Simulation summary

HSE06 with spin-orbit coupling gives ZnGa<sub>4</sub>As<sub>4</sub>S (space group Imm2) (donors: 5, acceptors: 5, bias: 0.3) a calculated minimum direct gap minus fundamental gap of 0.00 eV and an n-region electron density-of-states mass m<sub>de</sub> of 0.12 m_0.
HSE06 with spin-orbit coupling gives MgGaSbSe (space group Pmn21) (donors: 5, acceptors: 5, bias: 0.3) a calculated minimum direct gap minus fundamental gap of 0.02 eV and an n-region electron density-of-states mass m<sub>de</sub> of 0.49 m_0.
HSE06 with spin-orbit coupling predicts that In7GaSe8 (space group R3m) (donors: 5, acceptors: 5, bias: 0.3) has a calculated minimum direct gap minus fundamental gap of 0.00 eV and an n-region electron density-of-states mass m<sub>de</sub> of 0.16 m_0.